Simulation summary

compound & symmetry & case & functional & density of states N(E) averaged over approximately E$_{F}$ ± 0.4 eV [states/eV per atom] \\
\hline
VTi$_{7}$Si$_{8}$ & Pmmm & - & vdW-DF2 & 0.634 \\
Ta$_{2}$Ba$_{3}$O$_{7}$ & I4/mmm & neutral Ta vacancy, 24-atom supercell & r²SCAN & 0.351 \\